Simulation summary

Task: estimate the PBE+U result for SrPbHfTiO6 (space group Pmmm) (remark: doubtful: it includes the strain energy of another functional's geometry).
Answer: E_mix (ref. Sr₂HfTiO₆ and Pb₂HfTiO₆, both P4/mmm) -0.573 meV/atom